Compound  Symmetry  System  Theory  Remark  Result
SSeW  P-6m2  substitutional bismuth on the tungsten site (next to 6 S), 1-in-8 replacement  optB88-vdW  doubtful: it includes the strain energy of another functional's geometry  substitution energy 5.29 eV
1T-hafnium(IV) sulfide  P-3m1  sheet, 3-layer  DFT-LDA  -  hole mass (harmonic mean over directions) 0.243 m_e
CdSnO3 (cadmium metastannate)  C2/m  (001)-oriented surface, t_film = 21.1 Å  LAK  -  electron affinity 5.82 eV
MoS3Se3W2  Cm  -  PBE+D3(BJ)  -  formation energy -0.78 eV/atom